{"formula": "Zr-doped Ag Σ11(113) grain boundary", "xc": "GGA-PBE", "grain boundary energy (GBE) [J/m²]": 0.115, "work of separation per unit area [J/m²]": 1.74, "segregation energy of the most weakly bound segregant [eV]": -0.213, "grain boundary expansion [Å]": 0.637}
{"formula": "AuBa", "sg": "Fm-3m", "xc": "GGA-PBE", "formation enthalpy [eV per atom]": -0.72}